First-principles data

rhombohedral Al<sub>3</sub>Ga<sub>4</sub>As<sub>7</sub> (R3m); PBEsol; electron effective mass: 0.06 m0
CsKRb2Br4F4 (Amm2); PBEsol; electron effective mass: 1.09 m0
Li2Ba2ZrS5 (C2/m); r²SCAN+D3(BJ); electron effective mass: 0.56 m0
monoclinic Al<sub>3</sub>GaAs<sub>2</sub>PSb (Pm); LAK; electron effective mass: 0.12 m0
trigonal ScLaRb<sub>2</sub>S<sub>4</sub> (P-3m1); PBEsol; electron effective mass: 0.73 m0
SnBr2I2 (C2/c); HSE06+D3(BJ); electron effective mass: 0.75 m0
rhombohedral In<sub>3</sub>AlO<sub>6</sub> (R3); r²SCAN+rVV10; electron effective mass: 0.24 m0
trigonal Ba<sub>3</sub>S<sub>2</sub>Te (P-3m1); PBEsol; electron effective mass: 0.40 m0